crystal; symmetry; system; theory; remark; substitution energy [eV]
chalcopyrite magnesium germanium arsenide; -; Ge-site P (P_Ge), 1 in 8; r2SCAN meta-GGA; -; 1.39
SnGe6Si; P3m1; As substituting for Ge (site 8 of 12), 1 in 36; r2SCAN meta-GGA; -; 0.25
NbW2MoS8; Pmm2; Ta substituting for W (site 2 of 2), 1 in 4; PET-OMat-S (machine-learned potential); doubtful: it includes the strain energy of another functional's geometry; -0.89
magnetite (iron(II,III) oxide); Fd-3m, cubic; O-site C (C_O), 1 in 16; GGA-PBEsol; doubtful; 3.59
NiBiTe; P3m1; In substituting for Bi, 1 in 9; BLYP; doubtful: it includes the strain energy of another functional's geometry; -0.09
ThSi2-type YSi2; I41/amd; Ta substituting for Y, 1 in 10; HSE06 hybrid DFT; doubtful: it includes the strain energy of another functional's geometry; 2.94
A15 Nb3Al; Pm-3n; Ag substituting for Nb, 1 in 24; OFR2; doubtful: it includes the strain energy of another functional's geometry; 0.34
Sr2CaPt6PdB2; C2/m; Al substituting for Pt, 1 in 18; GGA-PBEsol; doubtful; 0.71
silver(III) oxide; Fdd2, orthorhombic; Ag-site Pd (Pd_Ag), 1 in 12; r2SCAN+rVV10; doubtful: it includes the strain energy of another functional's geometry; -0.62
Li2O; Fm-3m; Be substituting for Li, 1 in 32; r2SCAN meta-GGA; doubtful; 3.19
HfZr3C2N2; Pmm2; Nb substituting for Zr (site 3 of 3), 1 in 12; r2SCAN+SOC; doubtful: it includes the strain energy of another functional's geometry; 1.08
Al1 La3 S7 Zn1; P63, hexagonal; La-site Lu (Lu_La), 1 in 12; r2SCAN meta-GGA; -; 1.10
Br1 Co1 Te1; Cm, monoclinic; Te-site I (I_Te), 1 in 12; r2SCAN meta-GGA; doubtful: it includes the strain energy of another functional's geometry; 0.22
orthorhombic cadmium stannate; -; Cd-site Zr (Zr_Cd), 1 in 8; DFT-LDA; doubtful: it includes the strain energy of another functional's geometry; -4.30
Cd5 Hg1 Se6; P31m, trigonal; Cd-site Au (Au_Cd) (site 2 of 2), 1 in 15; GGA-PBEsol; -; 1.98
Ti2GaC MAX phase; -; C-site P (P_C), 1 in 8; GGA-PBEsol; -; 0.99